First-principles data

The point defect Li_C in 3C-silicon carbide (space group F-43m) (net charge +1, 2 unpaired e⁻, Li relaxes off-site to a V-Li_i-like complex, 1E20 defects/cc, no scattering by free electrons or holes) was studied in r2SCAN + T-matrix and Boltzmann transport (remark: this method missed its lab check on dopants that give free carriers; the defect's scattering is probably a little low; leaves out scattering by the defect's spin or reorientation; may not be converged in the phonon mesh; rough, as a distortion around the defect is nearly unstable), where its κL at 200 K equals 118 W/m·K, its κL at 400 K equals 94.9 W/m·K and its κL at 600 K equals 77.3 W/m·K.